- AlGaZnO4 [R3m]: MACE-MPA-0 (machine-learned potential) volume 10.7 Å³/atom